compound, system, theory, remark, electron-phonon coupling constant λ, transport electron-phonon coupling constant λ_tr (along a), transport electron-phonon coupling constant λ_tr (along c), logarithmic average phonon energy ω_log [meV]
D022 HfAl₃, D0_22 structure, DFT-r2SCAN, not checked against measurements, 0.213, 0.226, 0.209, 23.8